Simulation summary

We ran DFT-r2SCAN on CsLaCdTe$_{3}$ (Cmcm) and found that its hole mass in the lightest direction is 0.31 mₑ, its hole mass in the heaviest direction is 2.91 mₑ, its density-of-states mass of the holes is 1.24 mₑ, its holes' distance to the next band at their edge is 0.11 eV, its holes' least distance to the next band, among the states near their edge is 0.00 eV and its distance from the holes' edge to the other spin's is 0.00 eV.